Within r2SCAN with HSE06 band edges, Al replacing Hf (AlHf) in Ca2Hf7O16 [#148] (Wyckoff site 18f, x = 0.0, y = 0.37, z = 0.89) is found to have an E_ZPL (electron capture, initial charge 0) of 4.76 eV, a reorganization energy for electron capture by the q = 0 defect of 1.33 eV, a mean phonon energy of the q → q − 1 electron-capture transition with q = 0 of 55 meV, a Huang–Rhys factor (lower bound) for electron capture in the 0 charge state of 24.2, a classical barrier for nonradiative electron capture in the 0 charge state of 2.22 eV and an emission peak energy for radiative electron capture in charge state 0 of 3.43 eV.